Q: What does r2SCAN+rVV10 give for the etch step (*N)2SiF2 + HF(g) + NH3(g) → (*N)SiF3 + *NH + NH3(g) (HF breaking the Si-N back bond, with NH3 as the proton's relay; once the site has reacted with 1 HF; the site also has a dative bond to *NH2) on β-phase Si3N4 (0001) surface functionalized with fluorine at 6.0 atoms/nm² and NH at 6.0 groups/nm² (supercell cross-section 1.50 nm²)?
A: The Si-F distance at the transition state (a bond that the reaction forms) is 2.75 Å, the N-H distance at the TS (shorter of the two bonds formed) is 1.25 Å, the N···H distance in the TS, longer of the two bonds that form is 1.60 Å, the scissile F–H bond length in the transition structure is 1.14 Å, the scissile N–H bond length in the transition structure is 1.02 Å and the scissile Si–N bond length in the transition structure is 1.96 Å.

Task: estimate the r2SCAN+rVV10 result for the etch step (*O)3Si(OH) + HF(g) + NH3(g) → (*O)3SiF + H2O(g) + NH3(g) (HF replacing OH, with NH3 as the proton's relay) on (10-10) face of α-quartz SiO2 carrying 7.6 vicinal silanol groups per nm² (supercell cross-section 1.31 nm²) (remark: the saddle covers only a later part of the step).
Answer: Si-F distance at the transition state (a bond that the reaction forms) 1.64 Å, N-H distance at the transition state (a bond that the reaction forms) 1.02 Å, O-H distance at the transition state (a bond that the reaction forms) 1.18 Å, scissile F–H bond length in the transition structure 3.02 Å, scissile N–H bond length in the transition structure 1.33 Å and scissile Si–O bond length in the transition structure 1.97 Å